KAuSe (space group Cmcm), Mg substituting for Au, 1 in 8 by DFT-PBEsol → ΔE_sub -0.05 eV